reaction Rh(EtCp)(chd)* + O* → Rh(chd)* + cyclo[C(CH2CH3)(O)CHCHCHCH]* on Rh(111) precovered with 7.6 O per nm², 1.57 nm² cell, chd: 1,3-cyclohexadiene by harmonic transition-state theory on r²SCAN+rVV10//rev-vdW-DF2 (remark: the same calculation in rev-vdW-DF2 missed its lab check on clean surfaces' barriers; the energy of spin polarization is rev-vdW-DF2's; the layer rearranges into a lower form than its reference; includes a transfer of charge that depends on the cell, and is probably overstated; the layer has a lower arrangement that the search missed; the layer rearranges into a higher form than its reference, and a lower one may exist; the search may have missed a lower arrangement of the layer; the path may rise further; only an estimate, as no saddle converged; the slab's lower magnetic state isn't used; may be too fast, as any rise to the separated fragments isn't counted) => log₁₀(k1/s⁻¹), forward step, per site with θ = 1 for each adsorbed reactant, T = 200 °C -4.3, log₁₀(k1/s⁻¹), forward step, per site with θ = 1 for each adsorbed reactant, T = 300 °C -1.4, log₁₀(k1/s⁻¹), forward step, per site with θ = 1 for each adsorbed reactant, T = 400 °C 0.6
amorphous Ga-Zn oxide (Ga:Zn = 2:1), O atom (neighbours Ga at 1.89 Å (which has 4 O), Ga at 1.90 Å (4 O), Ga at 2.00 Å (5 O)), defect-free, quenched sample 7, 1 eV broadening, energy scale calibrated to ZnO's measured peak by LAK with a full core hole on r²SCAN geometries (remark: such values missed their lab check; a learned potential made the glass) => onset energy of the oxygen K-edge NEXAFS spectrum at the 0.25 Mb level 532.70 eV, O K-edge absorption centroid position in the 528–548 eV window 538.47 eV, oxygen K-edge absorption peak energy (1st of 3 peaks) 534.0 eV, E_peak (O K-edge XAS, 2nd of 3 peaks) 537.1 eV, E_peak (O K-edge absorption, peak 3 of 3) 540.2 eV
decomposition (CH3)2NNH2* → N(CH3)2* + NH2* at 2.3 (EtCp) nm⁻² precoverage on Mo(110), slab area 1.75 × 10⁻¹⁴ cm² per cell by harmonic transition-state theory on r²SCAN+rVV10//rev-vdW-DF2 (remark: the same calculation in rev-vdW-DF2 missed its lab check on clean surfaces' barriers; may be too fast, as any rise to the separated fragments isn't counted) => log10(kf/s⁻¹) at 200 °C 8.0, log10(kf/s⁻¹) at 300 °C 8.8, log10(kf/s⁻¹) at 400 °C 9.3
Ni(iPr-amd) adsorbed on Al-terminated Ni2Al3(10-11), iPr-amd: N,N'-diisopropylacetamidinate by rev-vdW-DF2 => nearest surface Al distance from adsorbate Ni 2.35 Å, nearest surface Al distance from adsorbate N 1.98 Å, maximum C-C bond length within the adsorbate 1.53 Å, longest C–N bond in the adsorbed species 1.51 Å, Ni-N bond length of the adsorbed species 2.18 Å